Simulation summary

elemental silicon (Si), Be interstitial, lowest-energy configuration for each charge state
functional: HSE06
relaxation volume in charge state +2 with the Fermi level at the valence band maximum: 3.8 Å³
Ω$_{rel}$ for q = +2 with E$_{F}$ at the conduction-band minimum: -1.9 Å³
formation energy shift per percent of tensile biaxial (001) strain, q = +2, at E$_{F}$ = E$_{V}$: -29 meV/%
strain coefficient of the formation energy for uniaxial stress along [110], tension positive, charge state q = +2, E$_{F}$ = VBM: -14 meV/%

bixbyite In2O3 in Ia-3, Sc on In's site, in its lowest form at each charge
functional: DD-r2SCAN
remark: not checked against measurements
relaxation volume in charge state +1 with the Fermi level at the valence band maximum: 0.0 Å³
Ω$_{rel}$ for q = +1 with E$_{F}$ at the conduction-band minimum: 5.7 Å³

NiAl$_{3}$ in Pnma, vacancy on the Ni sublattice
functional: r2SCAN
relaxation volume in a 128-site supercell: -3.9 Å³

zinc-blende SiGe, Mn-for-Si substitution, ordered alloy, lowest-energy configuration for each charge state
functional: HSE06
remark: not checked against measurements
relaxation volume in charge state -2 with the Fermi level at the valence band maximum: 8.8 Å³
Ω$_{rel}$ for q = -2 with E$_{F}$ at the conduction-band minimum: 14.5 Å³
formation energy shift per percent of tensile biaxial (001) strain, q = -2, at E$_{F}$ = E$_{V}$: -61 meV/%
strain coefficient of the formation energy for uniaxial stress along [110], tension positive, charge state q = -2, E$_{F}$ = VBM: -29 meV/%

elemental tantalum (Ta) in Im$\bar{3}$m, substitutional Bi atom
functional: r2SCAN
relaxation volume in a 216-site supercell: 6.3 Å³
distance from the point-defect atom to the closest tantalum atom: 2.98 angstrom
Q$_{Bader}$(Bi), defect atom: -0.86 e

Mo in Im-3m, Mn on Mo's site next to a vacancy of Mo, in the lowest form on its migration path
functional: RPBE
remark: a rival form or path lies close; a doubtful electronic state; the same calculation in PBEsol missed its lab check
relaxation volume: -8.1 Å³

m-zirconium(IV) oxide, Be interstitial, in the energetically most favorable arrangement on its migration route
functional: PBEsol
remark: not checked against measurements
relaxation volume in charge state +2 with the Fermi level at the valence band maximum: -1.5 Å³
Ω$_{rel}$ for q = +2 with E$_{F}$ at the conduction-band minimum: 0.4 Å³

RuAl in Pm-3m, Ar on Al's site
functional: r2SCAN
relaxation volume in a 216-site supercell: 6.0 Å³
distance from the point-defect atom to the closest ruthenium atom: 2.60 angstrom
Q$_{Bader}$(Ar), defect atom: -0.16 e

hafnium zirconate (HfZrO$_{4}$) in Pc, N interstitial, atomically ordered alloy, minimum-energy site along the migration pathway
functional: PBEsol
remark: a rival form or path lies close; not checked against measurements
relaxation volume in charge state +3 with the Fermi level at the valence band maximum: 9.0 Å³
Ω$_{rel}$ for q = +3 with E$_{F}$ at the conduction-band minimum: 15.7 Å³

3C-carborundum in F$\bar{4}$3m, Cu-for-Si substitution, lowest-energy configuration for each charge state
functional: r2SCAN
remark: the spin is unsure; not checked against measurements
relaxation volume in charge state -1 with the Fermi level at the valence band maximum: 3.6 Å³
Ω$_{rel}$ for q = -1 with E$_{F}$ at the conduction-band minimum: 4.0 Å³
formation energy shift per percent of tensile biaxial (001) strain, q = -1, at E$_{F}$ = E$_{V}$: -68 meV/%
dE_f/dε for uniaxial stress ∥ [110] (ε > 0 in tension, q = -1, E$_{F}$ = E$_{VBM}$, min. over orientations): -48 meV/%
formation energy change per unit tensile strain under [110] uniaxial stress, highest value over orientations, q = -1, E$_{F}$ at the valence band maximum: -24 meV/%

nickel disilicide (NiSi$_{2}$) in Fm$\bar{3}$m, off-center H on Ni's site
functional: r2SCAN
remark: the real crystal may never be dilute in its defects
relaxation volume in a 192-site supercell: -1.1 Å³
distance from the point-defect atom to the closest silicon atom: 1.66 angstrom
off-centre displacement of the H defect atom from its site: 1.04 angstrom
Q$_{Bader}$(H), defect atom: -0.71 e

aluminium nitride (AlN), B-for-Al substitution adjacent to the N self-interstitial, lowest-energy configuration for each charge state
functional: HSE06
remark: not checked against measurements
defect relaxation volume for q = 0: 0.1 Å³
slope of the defect formation energy versus biaxial strain in the (001) plane (tensile positive) for charge state 0: -61 meV/%
lowest slope of formation energy vs. tensile strain among defect orientations, uniaxial stress along [100], charge 0: -71 meV/%
strain derivative of the defect formation energy for uniaxial stress along [100] (tensile strain positive), charge state 0, maximum over defect orientations: 77 meV/%

rhodium monosilicide (RhSi) in Pnma, Si-on-Rh antisite
functional: r2SCAN
relaxation volume in a 96-site supercell: 2.0 Å³
Q$_{Bader}$(Si), antisite: 0.21 e

titanium monoaluminide (TiAl) in P4/mmm, B trapped at a vacancy of Ti, B coordinated by 4 Ti and 8 Al
functional: r2SCAN
remark: run without spin, though r2SCAN would give the crystal moments; rough, from a coarse k-mesh
relaxation volume: -9.8 Å³

anatase titanium(IV) oxide in I4$_{1}$/amd, Al-for-Ti substitution adjacent to a N-for-O substitution, lowest-energy configuration for each charge state
functional: HSE06
remark: not checked against measurements
relaxation volume in charge state +1 with the Fermi level at the valence band maximum: 9.0 Å³
Ω$_{rel}$ for q = +1 with E$_{F}$ at the conduction-band minimum: 8.8 Å³

vanadium aluminium carbide (V$_{2}$AlC) in P6$_{3}$/mmc, Al vacancy diffusion, diffusion of a constituent element
functional: r2SCAN
defect-induced volume change upon relaxation, lowest-energy state: -1.1 Å³
transition-state relaxation volume: 0.9 Å³

magnesium monoxide (MgO), vacancy on the Mg sublattice adjacent to a H interstitial, lowest-energy configuration for each charge state
functional: HSE06
remark: not checked against measurements
relaxation volume in charge state -1 with the Fermi level at the valence band maximum: 2.7 Å³
Ω$_{rel}$ for q = -1 with E$_{F}$ at the conduction-band minimum: -7.7 Å³
biaxial strain coefficient of the defect formation energy ((001) plane, tensile positive), lowest value over all orientations, charge state -1, Fermi energy at the valence-band edge: -76 meV/%
largest (most positive) strain derivative of the formation energy among defect orientations, (001) biaxial tension, charge state -1, Fermi level at the valence band maximum: -18 meV/%
dE_f/dε for uniaxial stress ∥ [110] (ε > 0 in tension, q = -1, E$_{F}$ = E$_{VBM}$, min. over orientations): -36 meV/%
formation energy change per unit tensile strain under [110] uniaxial stress, highest value over orientations, q = -1, E$_{F}$ at the valence band maximum: -9 meV/%

monoclinic gallium sesquioxide, Ti-for-Ga substitution adjacent to the O self-interstitial, lowest-energy configuration for each charge state
functional: DD-r2SCAN
remark: not checked against measurements
relaxation volume in charge state +1 with the Fermi level at the valence band maximum: 7.9 Å³
Ω$_{rel}$ for q = +1 with E$_{F}$ at the conduction-band minimum: 15.1 Å³
formation energy shift per percent of tensile biaxial (001) strain, q = +1, at E$_{F}$ = E$_{V}$: -115 meV/%
strain coefficient of the formation energy for uniaxial stress along [100], tension positive, charge state q = +1, E$_{F}$ = VBM: -6 meV/%

hafnon (hafnium(IV) silicate), P-for-Si substitution adjacent to a H interstitial, lowest-energy configuration for each charge state
functional: r2SCAN
remark: the pair may not be bound; not checked against measurements
relaxation volume in charge state +2 with the Fermi level at the valence band maximum: 1.1 Å³
Ω$_{rel}$ for q = +2 with E$_{F}$ at the conduction-band minimum: 9.0 Å³
formation energy shift per percent of tensile biaxial (001) strain, q = +2, at E$_{F}$ = E$_{V}$: -57 meV/%
dE_f/dε for uniaxial stress ∥ [100] (ε > 0 in tension, q = +2, E$_{F}$ = E$_{VBM}$, min. over orientations): -58 meV/%
formation energy change per unit tensile strain under [100] uniaxial stress, highest value over orientations, q = +2, E$_{F}$ at the valence band maximum: 4 meV/%

InGaZnO4 in P2/m, Li on Zn's site next to W on In's site, with its cations ordered, in its lowest form at each charge
functional: HSE06
remark: not checked against measurements
relaxation volume in charge state +1 with the Fermi level at the valence band maximum: -2.4 Å³
Ω$_{rel}$ for q = +1 with E$_{F}$ at the conduction-band minimum: 1.3 Å³

iridium (Ir), monovacancy, in the energetically most favorable arrangement on its migration route
functional: r2SCAN
remark: the same calculation in PBEsol missed its lab check
relaxation volume: -5.4 Å³

gallium monoarsenide (GaAs), H interstitial, lowest-energy configuration for each charge state
functional: DD-r2SCAN
relaxation volume in charge state +1 with the Fermi level at the valence band maximum: 12.9 Å³
Ω$_{rel}$ for q = +1 with E$_{F}$ at the conduction-band minimum: 31.1 Å³
formation energy shift per percent of tensile biaxial (001) strain, q = +1, at E$_{F}$ = E$_{V}$: -69 meV/%
dE_f/dε for uniaxial stress ∥ [110] (ε > 0 in tension, q = +1, E$_{F}$ = E$_{VBM}$, min. over orientations): -47 meV/%
formation energy change per unit tensile strain under [110] uniaxial stress, highest value over orientations, q = +1, E$_{F}$ at the valence band maximum: -21 meV/%

α-aluminum(III) oxide, Li-for-Al substitution, lowest-energy configuration for each charge state
functional: HSEsol
remark: not checked against measurements
relaxation volume in charge state -2 with the Fermi level at the valence band maximum: 4.0 Å³
Ω$_{rel}$ for q = -2 with E$_{F}$ at the conduction-band minimum: -11.9 Å³
formation energy shift per percent of tensile biaxial (001) strain, q = -2, at E$_{F}$ = E$_{V}$: -272 meV/%
strain coefficient of the formation energy for uniaxial stress along [100], tension positive, charge state q = -2, E$_{F}$ = VBM: -96 meV/%

carbon (C) in Fd$\bar{3}$m, C self-interstitial, lowest-energy configuration for each charge state
functional: r2SCAN
relaxation volume in charge state -1 with the Fermi level at the valence band maximum: 11.1 Å³
Ω$_{rel}$ for q = -1 with E$_{F}$ at the conduction-band minimum: 10.3 Å³
biaxial strain coefficient of the defect formation energy ((001) plane, tensile positive), lowest value over all orientations, charge state -1, Fermi energy at the valence-band edge: -768 meV/%
largest (most positive) strain derivative of the formation energy among defect orientations, (001) biaxial tension, charge state -1, Fermi level at the valence band maximum: -142 meV/%
dE_f/dε for uniaxial stress ∥ [110] (ε > 0 in tension, q = -1, E$_{F}$ = E$_{VBM}$, min. over orientations): -379 meV/%
formation energy change per unit tensile strain under [110] uniaxial stress, highest value over orientations, q = -1, E$_{F}$ at the valence band maximum: -70 meV/%